Formula, System, Functional, Remark, ⁶⁷Zn isotropic hyperfine interaction A_iso [MHz], Axial component (A∥ − A_iso)/2 of the ⁶⁷Zn hyperfine tensor [MHz]
ZnO (zinc oxide), "substitutional Sn impurity at the Zn site complexed with a Zn vacancy, charge +2, spin 1, about Cs symmetry, nucleus: Zn with 4 O at 1.97 to 1.98 Å, 3.55 Å from the atom with the most spin, mean of 2 alike", PBEsol on HSE06 geometries, the isotropic part lacks core polarization, -2.22, 0.20